At the r2SCAN level, MgHfN2 (R-3m) shows a crystallographic density Dx of 8.54 g/cm³ and a crystal binding energy relative to isolated atoms of 6.08 eV atom⁻¹.

At the HSE06 with spin-orbit coupling level, AgBi(CO3)2 (R-3) shows a HSE06 direct–fundamental gap difference including SOC of 0.00 eV and an Eg(HSE06) − Eg(HSE06+SOC) of 0.69 eV.

According to r2SCAN+rVV10, orthorhombic Sc(SCN)S (Pmmn) has a crystallographic density Dx of 2.00 g/cm³ and a crystal binding energy relative to isolated atoms of 5.51 eV atom⁻¹.

At the r2SCAN+rVV10 level, orthorhombic Lu7Pd2Te2 (Imm2) shows a formation energy of -0.89 eV atom⁻¹.